First-principles data

Crystal, Space group, System, Theory, Result
Ta8NbV5, Pm, -, r2SCAN, cell length a 6.955 Å; cell length b 4.542 Å; unit cell dimension c 7.870 Å; density ρ 12.95 g/cm3; mean NN distance 2.693 Å; conventional unit cell angle β 112.2 deg
Sr3Zn4Si2, C2/m, at 3 GPa, r2SCAN, cell length a 11.40 Å; cell length b 4.268 Å; unit cell dimension c 8.643 Å; density ρ 4.693 g/cm3; mean NN distance 2.716 Å; minimum first-shell coordination distance d_min of Si 2.443 Å
Sr2CuZn2Sb3, P6_3/mmc, at 1 GPa, r2SCAN, cell length a 4.496 Å; unit cell dimension c 24.08 Å; density ρ 5.789 g/cm3; mean NN distance 2.826 Å; minimum first-shell coordination distance d_min of Zn 2.696 Å; distance from Zn to its farthest first-shell neighbor 2.773 Å
WNi5Al4, P4/mmm, -, r2SCAN, cell length a 2.796 Å; unit cell dimension c 15.29 Å; density ρ 8.128 g/cm3; mean NN distance 2.482 Å; minimum first-shell coordination distance d_min of W 2.635 Å; distance from W to its farthest first-shell neighbor 2.796 Å
Ga7AlTe3Se5, P3m1, +0.75% biaxial strain in the (0001) plane, r²SCAN+D3(BJ), cell length a 3.906 Å; density ρ 4.972 g/cm3; mean NN distance 2.492 Å; minimum first-shell coordination distance d_min of Te 2.616 Å; distance from Te to its farthest first-shell neighbor 2.619 Å; (0001) out-of-plane strain -0.393 %
HfNbSe2Te2, C2/m, -, r²SCAN+rVV10, cell length a 14.63 Å; cell length b 3.689 Å; unit cell dimension c 6.455 Å; density ρ 7.191 g/cm3; mean NN distance 2.695 Å; conventional unit cell angle β 114.9 deg
2H-silver gallium oxide, P6_3/mmc, -, PBEsol, cell length a 2.988 Å; unit cell dimension c 12.34 Å; density ρ 7.293 g/cm3; mean NN distance 2.018 Å
In5N2P2Sb, R3m, at 2 GPa, r2SCAN, cell length a 3.930 Å; unit cell dimension c 50.17 Å; density ρ 5.832 g/cm3; mean NN distance 2.341 Å; minimum first-shell coordination distance d_min of In 2.130 Å; distance from In to its farthest first-shell neighbor 2.528 Å